low-cristobalite aluminum phosphate (space group C222₁) / DFT (PBE) / heat of formation -2.6 eV/atom [expt.: AlPO4 (phase not stated): formation enthalpy = -1733.8 kJ/mol, or -2.9949 eV/atom (single crystal, 298 K)]
La4Mo2O9 (space group I-4) / DFT (PBE) / heat of formation -2.9 eV/atom
Li₃LuO₃ (lithium lutetium oxide) (space group R-3c) / DFT (r2SCAN) / heat of formation -2.6 eV/atom
RhO(OH) (space group R3m) / DFT (r2SCAN) / heat of formation -1.0 eV/atom
KSCN (space group Cm) / DFT (r2SCAN) / heat of formation -0.5 eV/atom [expt.: KSCN (Pbcm): formation enthalpy = -48.62 kcal/mol (298 K, thiocyanate)]
CuU2AsN2 (space group P63/mmc) / DFT (r2SCAN) / heat of formation -1.1 eV/atom
ramsdellite titanium dioxide / DFT (PBE) / heat of formation -3.0 eV/atom [expt.: TiO2 (phase not stated): formation enthalpy = -944.7 kJ/mol (298 K)]
GaCrVF₆ (gallium chromium vanadium fluoride) (space group R3) / r2SCAN+U / heat of formation -2.7 eV/atom
intermetallic La₃Pt₄In₄ (space group Immm) / DFT (PBE) / heat of formation -0.9 eV/atom
MnWO4 (space group Cmcm) / r2SCAN+U / heat of formation -2.2 eV/atom [expt.: MnWO4 (monoclinic, P2/c): formation enthalpy = -1305 kJ/mol, or -2.254 eV/atom (298 K)]
Li₅Fe₃O₈ (lithium iron oxide) (space group C2/m) / r2SCAN+U / heat of formation -1.9 eV/atom
Mn₃PdB₄ (manganese palladium boride) (space group Pm) / DFT (r2SCAN) / heat of formation -0.3 eV/atom